Calculated properties

one HF molecule on free-standing pristine monolayer 1H-MoS2 (in its physisorption well) was studied in r2SCAN+rVV10, where its net magnetic moment equals 0.00 μ_B.
Within B2GP-PLYP-D3(BJ)//ωB97X-D3(BJ), the gas-phase electron-impact dissociative ionization e + PdF3 → PdF2⁺ + F + 2e (remark: not checked against measurements; a ground state's spin is unsure) is found to have a thermochemical onset at 0 K of 13.27 eV.
F_O in amorphous In-Ga oxide (In:Ga = 2:1) (charge +1, as a fluoride ion, with F bonded to Ga at 1.97 Å, In at 2.23 Å) was studied in r2SCAN (remark: a learned potential made the glass), where its harmonic frequency of the defect's highest localized mode with the host clamped equals 388 cm-1 and its Bader charge q_Bader of that F equals -0.80 e.
Interstitial Pt in wurtzite AlN in P63mc was studied in DD-RSH-CAM (remark: a lower state may be missing; a further charge may be stable; this method missed its lab check), where its most positive stable charge state equals 4 e and its minimum stable charge q_min equals -2 e.
IrF4* on Si-terminated IrSi(011) (setting with b < a < c) was studied in optB88-vdW//rev-vdW-DF2 (remark: the same calculation in rev-vdW-DF2 missed its lab check; some starts fell apart, so it may be short-lived), where its energy of adsorption (negative = exothermic) equals -4.65 eV and its formation energy w.r.t. Ir(s) + HF(g) + H2(g) equals -0.20 eV.
Within rev-vdW-DF2//r2SCAN+rVV10, the reaction 1/2 H2(g) → H(surface) on initially bare CoSi2(111), ending in a Si-Co-Si trilayer, after adsorbing 16.4 H per nm² (1.10 nm² cell) (remark: not checked against measurements) is found to have a mean differential reaction energy over the range from zero to this coverage of -0.22 eV and a mean energy change of the reaction on going from 12.8 nm⁻² to this coverage of 0.09 eV.
Within r2SCAN+rVV10, NH3 adsorbed on bare anatase TiO2(001) (coverage 0.78 per nm², intact) (remark: the real surface's reconstruction is left out; a bond of the surface opens) is found to have a closest bonding distance of adsorbate N to surface Ti of 2.12 Å, a N-H(ads)···O hydrogen bond length (shortest, H···O) of 1.55 Å and a largest change in d(N–H) from the free to the adsorbed molecule of 0.050 Å.
Within HSE06, tetragonal ZrO2 (P42/nmc) whose cation sites are 6.25% La and 6.25% Y and whose O sites are 3.12% vacant for charge compensation (stress-free, one quasi-random Zr28La2Y2O62 cell) (remark: not checked against measurements) is found to have a calculated band-gap energy (counting any defect levels) of 5.56 eV.
Within optB88-vdW//rev-vdW-DF2, AlCp(N(CH3)2)2(ad) → Al(N(CH3)2)2(ad) + Cp(ad) on NiAl(110) (Al/Ni-terminated) (remark: the same calculation in rev-vdW-DF2 missed its lab check) is found to have an activation energy from the adsorbed reactant of 0.84 eV and a saddle-point energy with respect to the gaseous reactant of -1.77 eV.
Within r2SCAN-D4/SMD//B3LYP-D4, F⁻ attack on a GeH(GeH3)(SiH3)-SiH3 cluster representing SiGe with Ge–Si bond rupture in aqueous medium (3 further explicit waters, etchant at 1 mol/L, direct path with no adduct) (remark: this method missed its lab check; ωB97M-V's barriers for Ge and SiGe are far above those from measured etch rates) is found to have a Gibbs energy of activation at 25 °C taken as the largest increase from the reactants or any preceding minimum of 181.3 kJ mol⁻¹ and a log10 of the per-bond transition state theory rate in s⁻¹ at 25 °C in 1 M etchant of -19.0.
wurtzite Ga0.75Sc0.25N with 16.7% Gd on the cation sublattice (stress-free, one quasi-random Ga28Sc12Gd8N48 cell, single domain) was studied in LDA (remark: not checked against measurements), where its stiffness coefficient C11 equals 242 GPa, its stiffness coefficient C12 equals 140 GPa, its stiffness coefficient C13 equals 125 GPa, its stiffness coefficient C33 equals 193 GPa and its stiffness coefficient C44 equals 67 GPa.
A C atom (bonded to 4 Si at 1.75 to 1.93 Å; 1.7 Å from the defect's centre; 2.3 Å into the 4H-SiC from the interface) at a Si dangling bond (backed by three C) (charge +1; 1.1 Å into the 4H-SiC from the interface) in a stack of SiO2 on 4H-SiC(11-20) was studied in HSE06 ΔSCF (remark: atoms' shifts narrowly missed their lab check; one small model of the interface), where its change in the same atom's C 1s binding energy on introducing the defect equals 1.17 eV.
a neutral B atom interacting with a neutral Cu atom in vacuum (lowest electronic state found, classical scattering by the repulsive part of the potential, by centre-of-mass energy) was studied in scalar-relativistic ωB97M-V (remark: not checked against measurements), where its transport cross-section σ_tr at E = 100 eV equals 1.79 Å², its transport cross-section σ_tr at E = 300 eV equals 1.02 Å², its transport cross-section σ_tr at E = 1000 eV equals 0.457 Å² and its transport cross-section σ_tr at E = 3000 eV equals 0.184 Å².
Within PBE0-D3(BJ)//ωB97X-D3(BJ), the gas-phase dissociative electron attachment e⁻ + GaMe3(NMe3) → GaMe2(NMe3)⁻ + CH3 (remark: not checked against measurements) is found to have a thermochemical onset at 0 K of 2.85 eV.
Within optB88-vdW//rev-vdW-DF2, the reaction CHNH2* → CHNH* + H* on Si-terminated PtSi(011) (axes b < a < c) (remark: not checked against measurements) is found to have a ΔE_rxn (species adsorbed separately) of -0.16 eV.
Within harmonic transition-state theory on optB88-vdW//rev-vdW-DF2, the elementary step RuO3* → RuO2* + O* on Si-covered Ru(0001) with 15.7 preadsorbed Si atoms per nm² (1.02 nm² cell) (remark: the same calculation in rev-vdW-DF2 missed its lab check on clean surfaces' barriers; the barrier may be far too high, as the path may not begin at the reactant's lowest pose; the layer is metastable; only an estimate, as no saddle converged) is found to have a log10 of the site-normalized backward rate constant in s⁻¹ at unit coverages, 300 °C of 0.1 and a log₁₀ of the surface reaction probability per collision from the gas phase at 300 °C of 0.0.